DFT results

Zr at the fcc Cu Σ9 (114)[1-10] symmetric tilt GB, substituting on the most compressed Cu site, one solute atom per 1.08 nm² / r²SCAN (remark: this method missed its lab check) / energy of the segregated solute minus that of the solute on a substitutional site in bulk Cu: 0.15 eV